Simulation summary

vdW-DF3-opt2 run on VTc (space group Pm-3m) finished: N(E) within ~0.4 eV of EF = 0.588 states/eV per atom